First-principles data

Crystal  Space group  Case  Theory  Remark  Result
CaPtGaAl2  No. 107  -  HSE06  -  cell volume per atom 19.4 A^3/atom
YAlSe3  No. 160  -  r2SCAN+D3(BJ)  -  E_form -1.45 eV/atom
Hg7Se6Te  No. 160  at a pressure of 1.5 GPa  HSE12  -  calculated band-gap energy 0.00 eV
ScGaAl2N4  Cmmm  at 4 GPa  WC  -  calculated band-gap energy 2.08 eV
BaCaNi  No. 11  ε_[100] = -2%, uniaxial  r²SCAN  -  lowest optical-branch frequency at the BZ center (negative for an imaginary mode) 46.52 1/cm
Ti2ZnAl3  No. 65  -  PET-OMat-S (machine-learned potential)  -  E_form -0.41 eV/atom
Cd4Mg3Se2Te5  R3m  -  PET-MAD-S 1.6+D3(BJ) (machine-learned potential)  -  E_form -0.84 eV/atom
LiHfPdIn  No. 216  -  GGA-PBEsol  -  bulk modulus K 121 GPa
tetragonal zircon BiVO4  I41/amd  -0.8% uniaxial strain along [100]  GLLB-SC  -  calculated lowest direct band-gap energy E_dir 3.918 eV
MgZnSi2As4  Pc  -  PET-OMat-S (machine-learned potential)  -  polycrystalline shear modulus in the Voigt-Reuss-Hill approximation 32.37 GPa; Young's modulus (Voigt–Reuss–Hill average) 82.51 GPa; Poisson's ratio (Hill) 0.275; longitudinal sound velocity vl (polycrystalline) 5.117 km/s; transverse wave speed cT in a polycrystalline solid 2.853 km/s; Debye temperature ΘD from the average sound velocity 331.3 K
Zn3CdSSeTe2  No. 8  -  LDA  -  E_form -0.54 eV/atom
Sb4Se3  No. 166  -  optPBE-vdW  -  lowest optical-branch frequency at the BZ center (negative for an imaginary mode) 26.31 1/cm
Ba4MgCdBi4  No. 8  -  r²SCAN  -  average electron effective mass 0.10 m₀
Hf2ZrSSe5  No. 8  -  r2SCAN+D3(BJ)  doubtful  average electron effective mass 0.53 m₀
In4Se3  No. 166  at the lattice parameters of In4Te3  r²SCAN  -  D(E) averaged from about 0.2 eV below to about 0.2 eV above EF 0.421 states/eV per atom
FePd3  No. 139  -  r²SCAN  -  cell volume per atom 14.4 A^3/atom
Sr2CdSe2F2  No. 115  -  LDA  -  bulk modulus K 62 GPa
InGaTe2  No. 156  biaxial ε∥ = -2.4%, (0001) plane  PET-OMat-S+D3(BJ) (machine-learned potential)  without LO-TO splitting  highest optical phonon frequency at Γ 247 1/cm
In3P2As  P-4m2  -  GFN1-xTB (tight binding)  -  lowest optical-branch frequency at the BZ center (negative for an imaginary mode) 29.86 1/cm
Ba2MnTeO6  No. 225  biaxial ε∥ = -1.5%, (001) plane  PBE0  not the ground state  calculated band-gap energy 2.85 eV
epsilon-FeSi  P213  +3% biaxial strain in the (001) plane  r²SCAN  -  lowest optical-branch frequency at the BZ center (negative for an imaginary mode) 211.7 1/cm
Ti4GaSn  C2/m  -  r²SCAN  -  intrinsic resistivity at 300 K 32.2 μΩ-cm
Sc3CoNi2  No. 123  -  HSE06  doubtful  E_form -0.55 eV/atom
Na3In2GaO6  No. 162  -  r2SCAN+rVV10+SOC  -  calculated lowest direct band-gap energy E_dir 2.944 eV